Simulation summary

Hf2CO (P4/mmm) was studied in r2SCAN, where its volumetric mass density equals 13.33 g/cm3, its energy above the lowest-energy combination of other phases equals 225 meV per atom, its E_coh equals 7.62 eV per atom and its total density of states (TDOS) at EF equals 0.32 per eV per atom.
Within r2SCAN, orthorhombic Li2TaNbO4 (Pmma) is found to have a mean atomic volume of 9.5 Å³ per atom.
monoclinic K2ZnGeS4(201) (C2/c) was studied in r2SCAN, where its E_surf equals 0.18 J/m².
YIrSeS2 (Pnma) was studied in HSE06+D3, of the electrons alone, at long wavelengths, where its double refraction equals 0.426 and its optical index n equals 3.277.
Within r2SCAN, orthorhombic Hf4GaC2 (Cmcm) is found to have an avg. imaginary dielectric constant from band-to-band transitions (800–2500 nm) of 22.0, a ⟨σ_abs⟩/V over the 700–1350 nm band for a small sphere in H₂O of 7.3 μm² per μm³ and a ⟨σ_abs⟩/V over the 400–700 nm band for a small sphere in H₂O of 13.7 μm² per μm³.
Within r2SCAN+U, NaAgCu2O4 (P-1) is found to have a bulk modulus K of 91 GPa.
Within PBEsol, hexagonal SrBeGe (P63/mmc) is found to have a mean atomic volume of 21.4 Å³ per atom.
Within PBEsol, rhombohedral MgRh2Sn4 (R-3m) is found to have a volumetric mass density of 7.74 g/cm3, an energy above the lowest-energy combination of other phases of 54 meV per atom and a total density of states (TDOS) at EF of 0.43 per eV per atom.
cubic Cs2Mg8Te9 (Pm-3m) was studied in HSE06, where its calculated bandgap equals 1.77 eV.
rhombohedral ZnNi3F8 (R-3) was studied in r2SCAN+U, where its volumetric mass density equals 5.32 g/cm3 and its energy above the lowest-energy combination of other phases equals 39 meV per atom.
Experimentally, ScBr3 (R-3) has a formation enthalpy of -711.8 kJ/mol (298 K). rhombohedral ScBr3 (R-3c) was studied in PBEsol, where its formation enthalpy equals -1.65 eV per atom.
Within r2SCAN+rVV10, ε-MoO3 (orbitals: Mo O) is found to have an area-normalized exfoliation energy of 25.2 meV/Å², a Mo s contribution to the monolayer valence band maximum of 0.00 %, a Mo-d weight at the VBM (freestanding layer) of 1 %, an O s contribution to the monolayer valence band maximum of 0.00 %, an O p contribution to the monolayer valence band maximum of 99 % and a relative Mo-s weight at the conduction band edge of the isolated layer of 0.00 %.
Within HSE06, rhombohedral Li2Sr5Ca10Si4S18 (R-3m) is found to have a calculated minimum direct band gap of 1.44 eV and a calculated band gap with SOC of 1.42 eV.
Pd3PtZn4 (I4/mmm) was studied in r2SCAN, where its G equals 64 GPa and its tensile modulus equals 171 GPa.
cubic K4In4Ge19(100) (P-43n) was studied in r2SCAN, where its E_surf equals 0.69 J/m².
Within Boltzmann equation in the hybrid HSE06, orthorhombic NiPdO2 (Pmmm) (temperature: 300) is found to have an average lattice thermal conductivity at 300 K (HSE06) of 122.4 W/(m·K), a lowest directional lattice thermal conductivity at 300 K from the Boltzmann transport equation with HSE06 of 104.48 W/(m·K), a ratio of largest to smallest principal lattice thermal conductivity at 300 K from the phonon Boltzmann equation at the HSE06 level of 1.27, a mean relative phonon linewidth at 300 K (BTE, HSE06) of 0.37 % and a HSE06 BTE fraction of phonon thermal conductivity arising from intermode tunneling at 300 K of 0.05 %.
Within r2SCAN+rVV10, BaPdP2O7 (C2/c) is found to have a mean atomic volume of 14.1 Å³ per atom.
Within r2SCAN, monoclinic ScSbO4 (P2/c) is found to have a formation enthalpy of -2.56 eV per atom.
Within r2SCAN, trigonal Fe3Al4Ti9N16(0001) (P3m1) is found to have an E_surf of 1.57 J/m².
triclinic KBaSr2Bi4O12 (P1) was studied in r2SCAN, for the best-conducting or the mean polarisation, where its lowest plasmon excitation energy (polarization-averaged or polarized along the best-conducting direction) equals 0.58 eV.
Within r2SCAN+U, NaCu2VO4 (Pmn21) is found to have a bulk modulus K of 85 GPa.
Within r2SCAN, tetragonal BaPrCuFeO5 (P4mm) is found to have an avg. screening shift (O 1s) of 0.86 eV.
Within PBEsol, IrSb (P63/mmc) is found to have a mean atomic volume of 19.3 Å³ per atom.
orthorhombic BSBr(100) (P212121) was studied in r2SCAN+rVV10, where its E_surf equals 0.13 J/m².